With rigid-ion Morse (force field), we obtain for ordered Sn₀.₅Ge₀.₅O₂ (Cmmm, No. 65) (remark: without LO-TO splitting) a top zone-centre optical mode of 917 cm^-1.
With PET-OMat-S (machine-learned potential), we obtain for ordered Mg₀.₅Cd₀.₅CoO₂ (R3m, No. 160) (remark: without LO-TO splitting) a top zone-centre optical mode of 568 cm^-1.